Computed values

Calculations on Zn3WTi4 [P4/mmm, No. 123] with rMS-RPBEl (remark: doubtful: it includes the strain energy of another functional's geometry) yield a formation energy of -0.18 eV per atom.
With DFT-LDA, we obtain for Sc4AsSe3 [Cmmm, No. 65] a formation energy of -1.70 eV per atom.
With HSE06 hybrid DFT, we obtain for Zr4AuGaN2 [P-6m2] a formation energy of -1.21 eV per atom.
Calculations on K3Br2ClF6 [C2/m, No. 12] with DFT-LDA (remark: doubtful: it includes the strain energy of another functional's geometry) yield a formation energy of -1.97 eV per atom.
Calculations on GaScAl [P63/mmc, No. 194] with HSE06 hybrid DFT yield a formation energy of -0.37 eV per atom.
With MS-B86bl, we obtain for Zn2Li2CaBa [P-3m1, No. 164] a formation energy of -0.07 eV per atom.
Calculations on Sn2CdPbSe4 [Pmmm, No. 47] with TM (remark: doubtful: it includes the strain energy of another functional's geometry) yield a formation energy of -0.48 eV per atom.
With PET-OMat-S (machine-learned potential), we obtain for Zr4Hf [I4/m, No. 87] a formation energy of 0.04 eV per atom.
Calculations on Ni5SbTe2 [I4/mmm, No. 139] with HSE06 hybrid DFT (remark: doubtful: it includes the strain energy of another functional's geometry) yield a formation energy of -0.23 eV per atom.
Calculations on Al4NP2Sb [P-4m2, No. 115] with DFT-LDA (remark: doubtful: it includes the strain energy of another functional's geometry) yield a formation energy of -0.49 eV per atom.
Calculations on Ru5IrNi3 [P31m] with PET-OMat-S (machine-learned potential) yield a formation energy of 0.11 eV per atom.
With BLYP, we obtain for BiZr2NaTe2 [R-3m, No. 166] (remark: doubtful: it includes the strain energy of another functional's geometry) a formation energy of -0.68 eV per atom.
With RPA@r2SCAN, we obtain for silver aluminum sulfide [R3m, No. 160] a formation energy of -0.96 eV per atom.
With r2SCAN+D3(BJ), we obtain for Al2Be2Si2P3N3 [P1, No. 1] (remark: doubtful: it includes the strain energy of another functional's geometry) a formation energy of -0.72 eV per atom.
With HSE06 hybrid DFT, we obtain for Zn2PdLaSi [I4mm, No. 107] a formation energy of -0.71 eV per atom.
With LAK, we obtain for InZnTlCl6 [P312, No. 149] (remark: doubtful: it includes the strain energy of another functional's geometry) a formation energy of -1.48 eV per atom.
Calculations on cadmium indate [P-42m, No. 111] with DFT-LDA yield a formation energy of -1.42 eV per atom.
Calculations on Zn3Ba2 [R-3m, No. 166] with DFT (PBEsol) yield a formation energy of -0.07 eV per atom.
Calculations on Cs2HfCl2I4 [C2/m] with r2SCAN+D3(BJ) yield a formation energy of -1.91 eV per atom.
Calculations on AgZnAsO4 [I-4] with r2SCAN+D3(BJ)-ATM yield a formation energy of -1.22 eV per atom.
With MS-PBEl, we obtain for Pt4CuIr [I422, No. 97] a formation energy of 0.30 eV per atom.
Calculations on Si3Ge2Sn [Imm2, No. 44] with DFT-LDA yield a formation energy of 0.08 eV per atom.
Calculations on TaZrCrRu [P4mm] with HSE06 hybrid DFT yield a formation energy of -0.22 eV per atom.
With DFT (PBEsol), we obtain for CoVZr [Imma, No. 74] a formation energy of -0.27 eV per atom.
Calculations on SrPdNiZn [R3m] with DFT (PBEsol) yield a formation energy of -0.29 eV per atom.
With optPBE-vdW, we obtain for In6NP2As3 [P3m1, No. 156] a formation energy of -0.07 eV per atom.
With HSE06 hybrid DFT, we obtain for Sn2NbZrSb2 [P4mm, No. 99] a formation energy of -0.39 eV per atom.
With r2SCAN meta-GGA, we obtain for Hg3STeSe [Cc, No. 9] a formation energy of -0.22 eV per atom.
Calculations on Cu5Co4 [I4/mmm, No. 139] with r2SCAN meta-GGA (remark: doubtful: the cell isn't fully relaxed) yield a formation energy of 0.13 eV per atom.
With DFT (PBEsol), we obtain for AuCuHgSiS4 [I-4] a formation energy of -0.33 eV per atom.
Calculations on Ti2CaO4 [Cmcm, No. 63] with MACE-MPA-0 (machine-learned potential) yield a formation energy of -3.11 eV per atom.
Calculations on AlAuScLi [F-43m, No. 216] with RPA@r2SCAN yield a formation energy of -0.64 eV per atom.